[DFT (r2SCAN)] amorphous 2:1:2 indium-gallium-zinc oxide, O atom (neighbours Zn at 1.88 Å (which has 4 O), Zn at 2.01 Å (4 O), In at 2.16 Å (4 O), In at 2.21 Å (5 O); 3.21 Å from the defect) at an O vacancy (charge +1; the missing O was bonded to 1 In, 1 Ga and 1 Zn; nearest metals In at 2.1 Å, Zn at 2.2 Å, Ga at 2.5 Å, Zn at 3.4 Å and Zn at 3.5 Å) (remark: not checked against measurements; a learned potential made the glass; it may ionize in a larger cell; this form is never the stable one in HSE06): isotropic ¹⁷O hyperfine coupling = -70.3 MHz, principal ¹⁷O hyperfine value (smallest in size) = -61.4 MHz, principal ¹⁷O hyperfine value (middle in size) = -61.4 MHz, principal ¹⁷O hyperfine value (largest in size) = -88.1 MHz
[rev-vdW-DF2] H-terminated Si(001)-(2×1), band of the scissor of GeH2 bonded to two Si (one mode per cell) at the reacting site before the step H* + H* → H2(g) (with one atom from each of two neighbouring top atoms that aren't dimerised (SiH-H and GeH-H); each site atom also has an outer H), supercell cross-section 2.4 nm² (remark: not checked against measurements): infrared intensity (per cell, field normal to the surface) = 6.8 km/mol
[ωB97M-V/SMD//B3LYP-D4] NH3-promoted aqueous-phase hydrolysis of the Si-O linkage in the SiF3-OSiH3 cluster representing SiO2, 3 additional explicit H₂O, etchant at 1 mol L⁻¹, associative reaction path (remark: this method missed its lab check): Gibbs energy of the fourth intermediate relative to the separated reactants (adduct, 25 °C) = 3.6 kJ/mol, Gibbs energy of the product complex relative to the separated reactants (25 °C) = -30.9 kJ/mol
[r2SCAN+rVV10 on rev-vdW-DF2 geometries] clean Ru(0001), ordered monolayer of the carboxylic acid C13H10O2 (R-COOH → RCOO* + ½ H2, R = biphenyl-4-yl), coverage 4.54 molecules nm⁻², 2 per surface cell (remark: this kind of calculation missed its lab check; such changes were mostly too negative): change in work function on coating = -2.03 eV
[r2SCAN molecular dynamics] clean W(100), one impact of a neutral 8 eV He atom, normally incident, aimed 0.53 Å from a top-layer W atom and 1.73 Å from one 1.5 Å deep, substrate temperature 0 K, depths relative to the highest substrate atom, negative above it (remark: one trajectory, not a mean): distance from the projectile to its nearest atom (at 20.3 fs) = 2.14 Å, distance from the projectile to its nearest atom (at 23.9 fs) = 2.78 Å, distance from the projectile to its nearest atom (at 27.4 fs) = 3.14 Å, distance from the projectile to its nearest atom (at 30.8 fs) = 3.45 Å, distance from the projectile to its nearest atom (at 34.2 fs) = 3.68 Å
[ωB97X-D3(BJ)] gaseous GaMeBr2⁻, doublet, anion of: dibromo(methyl)gallium: zero-point energy = 1.005 eV, lowest harmonic wavenumber = 72 cm-1, highest harmonic wavenumber = 3138 cm-1
[DFT (r2SCAN)] non-crystalline InGaZnO4 formed by cooling at 3 kelvin per picosecond, Zn atom (bonded to 4 O; 2.50 Å from the defect) at interstitial H (charge -1; as a hydroxyl; nearest metals Zn at 2.5 Å, Ga at 2.7 Å, Ga at 2.8 Å, Zn at 2.8 Å and In at 2.9 Å) (remark: such values missed their lab check; a learned potential made the glass; metals trap two of the electrons, and in HSE06 such forms are almost never as stable as charge +1): quadrupole coupling C_Q of ⁶⁷Zn = 27.9 MHz, field-gradient asymmetry η = 0.81
[scalar-relativistic r2SCAN] pair of neutral V and Pd atoms in vacuum, lowest state identified, negative values mean the palladium end is negative: dipole moment (1.2 Å apart) = -0.36 D, dipole moment (1.3 Å apart) = -0.73 D, dipole moment (1.4 Å apart) = -0.98 D, dipole moment (1.5 Å apart) = -1.24 D, dipole moment (1.6 Å apart) = -1.60 D, dipole moment (1.8 Å apart) = -1.47 D
[ωB97M-V//r2SCAN+rVV10] NiO (100) surface, no adsorbates, reaction Ni(Me2amd)* + H(Me2amd)(g) → Ni(Me2amd)2* + H* (on O) (Me2amd = N,N'-dimethylacetamidinate) at a top Ni atom (originally bonded to 5 O), 1.38 nm^2 surface supercell (remark: not checked against measurements; crowded by its periodic images): reaction energy of the ligand's uptake = -0.72 eV
[scalar-relativistic PBE0] pair of neutral Co and Br atoms in vacuum, most stable electronic state found within the spin-unrestricted approach (remark: unlike r2SCAN's): net number of unpaired spins (0.5 Å apart) = 2, net number of unpaired spins (1 Å apart) = 0.00
[LAK on r2SCAN geometries] Ce-doped InGaZnO4 (R3m, 25% of In sites substituted, 3.1×10²¹ cm⁻³), Ga and Zn on separate crystal planes, periodically arranged neutral dopants, cell fixed to the undoped r2SCAN one, spin-orbit interaction omitted (remark: the same calculation in HSE06 missed its lab check; dopant states pin the Fermi level, so the carrier count is an estimate): Fermi level above the valence band edge = 2.898 eV, rise of the absorption edge = 0.920 eV
[r2SCAN+rVV10] an S vacancy near the interface of amorphous HfO2 on monolayer WS2, 1.5 Å into the monolayer WS2 from interface 1, total charge +2, reaction: H in the S vacancy + H on a nearby anion → the vacancy + H2 (remark: one path at one site in one model; more than one step, with one saddle converged; the products have a lower arrangement; only H's modes are counted; not checked against measurements): zero-point correction to the forward barrier (with hydrogen) = -0.106 eV, zero-point correction to the forward barrier (with deuterium) = -0.075 eV, zero-point correction to the reverse barrier (with hydrogen) = -0.023 eV, zero-point correction to the reverse barrier (with deuterium) = -0.016 eV, zero-point correction to the reaction energy (with hydrogen) = -0.083 eV, zero-point correction to the reaction energy (with deuterium) = -0.059 eV